AlBAs2 (11-20) (space group R3m) (film thickness 3.7 Å) was studied in DFT (r2SCAN), where its mean distance to the closest neighbouring atom equals 2.141 angstrom, its film thickness (nucleus to nucleus) equals 2.703 angstrom and its separation of the closest pair of atoms equals 1.961 angstrom. Within hybrid DFT (HSE06), Li2NaSb (110) (space group Fm-3m) (film thickness 7.2 Å) is found to have a mean distance to the closest neighbouring atom of 2.833 angstrom, a film thickness (nucleus to nucleus) of 4.815 angstrom and a separation of the closest pair of atoms of 2.747 angstrom. The (11-20) surface of CsAcS2 (space group R-3m) (8.9 Å film) was studied in hybrid DFT (HSE06), where its mean distance to the closest neighbouring atom equals 3.019 angstrom, its film thickness (nucleus to nucleus) equals 6.994 angstrom and its separation of the closest pair of atoms equals 2.813 angstrom. Within hybrid DFT (HSE06), SnPbSSe (010) (space group Cm) (film thickness 12.6 Å) is found to have a mean distance to the closest neighbouring atom of 2.683 angstrom, a film thickness (nucleus to nucleus) of 10.77 angstrom and a separation of the closest pair of atoms of 2.602 angstrom. Within hybrid DFT (HSE06), Ca5SrSe6 (010) (space group C2/m) (film thickness 12.6 Å) is found to have a mean distance to the closest neighbouring atom of 2.901 angstrom, a film thickness (nucleus to nucleus) of 10.75 angstrom and a separation of the closest pair of atoms of 2.851 angstrom. Within r2SCAN+D3(BJ), a sheet of HfSeTe (space group Pm) (2 layers) is found to have a mean distance to the closest neighbouring atom of 2.738 angstrom, an out-of-plane distance between the outermost atoms of 10.20 angstrom and an average spacing between adjacent layers of 6.587 angstrom. Within DFT (r2SCAN), In5Y4Ba (110) (space group P4/mmm) (film thickness 10.7 Å) is found to have a mean distance to the closest neighbouring atom of 3.250 angstrom, a film thickness (nucleus to nucleus) of 9.150 angstrom and a separation of the closest pair of atoms of 3.161 angstrom. ordered InAs0.4Sb0.6 (110) (space group C2/m) (film thickness 7.8 Å) was studied in DFT-PBEsol (remark: doubtful: the cells may differ in a second way, such as a distortion that only some of them made, so their differences needn't come from the stated change), where its mean distance to the closest neighbouring atom equals 2.757 angstrom. The (100) surface of InAu2Sb (space group Pmmn) (6.5 Å film) was studied in DFT-PBEsol, where its mean distance to the closest neighbouring atom equals 2.759 angstrom, its film thickness (nucleus to nucleus) equals 4.605 angstrom and its separation of the closest pair of atoms equals 2.718 angstrom. A slab model of the (100) surface of PdTi (thickness ≈ 11 Å, Au substituted for the outermost Pd) was studied in DFT-PBEsol, where its mean distance to the closest neighbouring atom equals 2.712 angstrom, its out-of-plane distance between the outermost atoms equals 9.226 angstrom and its minimum distance d_min from a substitution site to any atom in the rest of the slab equals 2.769 angstrom. The (11-20) surface of MgHf2Ni4Al (space group P-3m1) (10.3 Å film) was studied in DFT (r2SCAN), where its mean distance to the closest neighbouring atom equals 2.491 angstrom, its film thickness (nucleus to nucleus) equals 8.908 angstrom and its separation of the closest pair of atoms equals 2.426 angstrom. Within DFT (r2SCAN), In2F3 (010) (space group C2/m) (film thickness 6.5 Å) is found to have a mean distance to the closest neighbouring atom of 2.177 angstrom, a film thickness (nucleus to nucleus) of 4.782 angstrom and a separation of the closest pair of atoms of 2.112 angstrom. Within DFT (r2SCAN), the (010) surface of YPd6Zn5 (space group Cmmm) (12.3 Å film) is found to have a mean distance to the closest neighbouring atom of 2.655 angstrom, a film thickness (nucleus to nucleus) of 10.74 angstrom and a separation of the closest pair of atoms of 2.610 angstrom. Within r2SCAN+rVV10, a free-standing 2D crystal of ReWS4 (space group Pmmn) (3 ML) is found to have a mean distance to the closest neighbouring atom of 2.384 angstrom, an out-of-plane distance between the outermost atoms of 15.63 angstrom and an average spacing between adjacent layers of 6.204 angstrom. SnTl2HgI4 (010) (space group C2/m) (film thickness 9.3 Å) was studied in hybrid DFT (HSE06), where its mean distance to the closest neighbouring atom equals 3.170 angstrom, its film thickness (nucleus to nucleus) equals 7.404 angstrom and its separation of the closest pair of atoms equals 2.923 angstrom. ordered Hf0.5Ti0.5C (100) (space group Pmmn) (film thickness 9.5 Å) was studied in DFT (r2SCAN), where its mean distance to the closest neighbouring atom equals 2.092 angstrom, its film thickness (nucleus to nucleus) equals 7.819 angstrom and its separation of the closest pair of atoms equals 1.994 angstrom. Within hybrid DFT (HSE06), ordered Sr0.8Ca0.2S (100) (space group I4/mmm) (film thickness 6.3 Å) is found to have a mean distance to the closest neighbouring atom of 2.909 angstrom, a film thickness (nucleus to nucleus) of 4.202 angstrom and a separation of the closest pair of atoms of 2.818 angstrom. Within DFT (r2SCAN), Bi2PdCa6 (10-10) (space group P-62m) (film thickness 7.2 Å) is found to have a mean distance to the closest neighbouring atom of 3.116 angstrom, a film thickness (nucleus to nucleus) of 5.725 angstrom and a separation of the closest pair of atoms of 2.999 angstrom. Within DFT (r2SCAN), MoTa6 (001) (space group I4/mmm) (film thickness 11.5 Å) is found to have a mean distance to the closest neighbouring atom of 2.763 angstrom, a film thickness (nucleus to nucleus) of 9.479 angstrom and a separation of the closest pair of atoms of 2.738 angstrom. Pt2Rh2Ti3 (001) (space group C2/m) (film thickness 18.8 Å) was studied in DFT (r2SCAN), where its mean distance to the closest neighbouring atom equals 2.552 angstrom, its film thickness (nucleus to nucleus) equals 17.50 angstrom and its separation of the closest pair of atoms equals 2.410 angstrom. Hf2Mg3 (11-20) (space group R-3m) (film thickness 6.3 Å) was studied in DFT (r2SCAN), where its mean distance to the closest neighbouring atom equals 3.037 angstrom, its film thickness (nucleus to nucleus) equals 4.675 angstrom and its separation of the closest pair of atoms equals 2.916 angstrom. Within r2SCAN+D3(BJ), a free-standing 2D crystal of SbP (space group R3m) (3 ML) is found to have a mean distance to the closest neighbouring atom of 2.597 angstrom, an out-of-plane distance between the outermost atoms of 8.486 angstrom and an average spacing between adjacent layers of 3.565 angstrom. Within DFT (r2SCAN), PbYb (101) (space group P4/mmm) (film thickness 8.3 Å) (remark: doubtful) is found to have a mean distance to the closest neighbouring atom of 3.334 angstrom and a separation of the closest pair of atoms of 3.324 angstrom. Within DFT (r2SCAN), Ta2CN (11-20) (space group P-6m2) (film thickness 7.4 Å) is found to have a mean distance to the closest neighbouring atom of 2.121 angstrom, a film thickness (nucleus to nucleus) of 5.844 angstrom and a separation of the closest pair of atoms of 2.014 angstrom.